r²SCAN predicts that the recoil ejection of Ge from the surface of bare (110) surface of rutile GeO2 (Ge sitting 1.48 Å below the top atom, 5-fold coordinated to substrate O, kicked straight out along the normal, lateral cell area 1.07 nm², 0 K) has a mean Ge–O anchoring bond length, pre-kick of 1.86 Å, a Bader charge on the kicked Ge atom before the kick of 2.34 e and an average net atomic charge (Bader) per O atom bonded to it before the recoil is applied of -1.18 e.